When a silver atom occupying a magnesium lattice site (AgMg) in B1 MgO (charge 0, spin 1/2, about D4h symmetry, nucleus: Mg with 6 O at 2.09 to 2.13 Å, 2.99 Å from the atom with the most spin, mean of 8 alike) is calculated with DD-PBE0 on HSE06 geometries, the quadrupole coupling eQVzz/h of ²⁵Mg is 1.73 MHz and the net spin on the atom (in its Voronoi cell) is -0.002 electrons.